DFT results

We ran PBEsol on Ti₂HfBa₃O₉ (space group Cmmm) and found that its volume per atom is 13.1 Å³ per atom.
We ran PBE on Mn₂DyC₂ (space group Fddd) and found that its lattice parameter a is 6.191 angstrom, its b is 8.348 angstrom and its cell length c is 8.908 angstrom.
When MgScGaSnN4 (space group Pm) (+3.6% biaxial strain in the (100) plane) is calculated with PW91, the volume per atom is 14.4 Å³ per atom.
We ran r2SCAN on ZnAg (space group P4/mmm) and found that its calculated bandgap energy is 0.00 eV. In experiments on ZnAg (phase not stated), the band gap is 0 eV (metallic, no gap).
When VTa2C3 (space group P-3m1) is calculated with PBEsol, the formation energy per atom is -0.59 eV/atom.
We ran PBEsol on yttrium disilicide (YSi₂) (space group P6/mmm) (remark: doubtful) and found that its average nearest-neighbor distance is 2.585 angstrom and its average distance from the Si site to its 3 nearest neighbors is 2.353 angstrom.
We ran r2SCANh on I-aurous bromide and found that its calculated lowest direct bandgap is 2.692 eV.
When Sn₂Si₄C₃Ge₃ (space group Cm) is calculated with PBEsol, the density of states within about 0.4 eV of the Fermi energy is 0.156 states/eV per atom.